compound & symmetry & case & functional & remark & result \\
\hline
monoclinic zirconium(IV) oxide & P2$_{1}$/c, #14 & aluminum–carbon defect pair (Al$_\text{Zr}$–C$_\text{O}$), charge +1, at a 3-fold site of O, C1 symmetry, atom: the defect's Al, with 4 O and 1 C as neighbours & DFT (r2SCAN) & - & largest principal self-force constant with all other atoms frozen 28.5 eV/Å²; on-site force constant along the intermediate principal axis (all other atoms fixed) 18.8 eV/Å²; minimum principal value of the onsite force-constant tensor Φ$_{ii}$ (all other atoms clamped) 14.4 eV/Å² \\
gas-phase dissociative ionization e⁻ + Pd(NH2)(hfac) → Pd(NH2)⁺ + hfac + 2 e⁻ & - & hfac: hexafluoroacetylacetonato & r²SCAN-D4//ωB97X-D3(BJ) & not checked against measurements & thermodynamic threshold (T = 0 K) 11.29 eV \\
the gas-phase insertion MoCp2Cl2 + SiF2 → Mo(SiClF2)Cp2Cl & - & - & transition-state theory with Eckart tunneling on PW6B95-D3(BJ)//ωB97X-D3(BJ) & the same calculation in ωB97M-V missed its lab check on rates; spin-contaminated; may be far slower at low pressure & log10 rate constant (cm3 molecule-1 s-1, 100 °C, high-P limit) -18.4; log10 rate constant (cm3 molecule-1 s-1, 200 °C, high-P limit) -17.8; log10 rate constant (cm3 molecule-1 s-1, 300 °C, high-P limit) -17.5; log10 rate constant (cm3 molecule-1 s-1, 400 °C, high-P limit) -17.2 \\
β-Si$_{3}$N$_{4}$(0001) terminated with 6.0 NH$_{2}$ and 6.0 NH groups per nm² & - & reaction N-H* + Ni(iPr-amd)2 → N-Ni(iPr-amd)* + HiPr-amd (first ligand exchange; iPr-amd = N,N'-diisopropylacetamidinato), cell cross-section 1.50 nm² parallel to the surface & ωB97M-V//r²SCAN+rVV10 & r2SCAN+rVV10 missed its lab check on barriers; a higher saddle may lie on the way; a spin crossing wasn't calculated & activation energy with respect to the adsorbed reactant 0.56 eV; relative energy of the transition state (zero = separated reactants) -0.51 eV; ΔE‡_rev (adsorbed products) 0.20 eV \\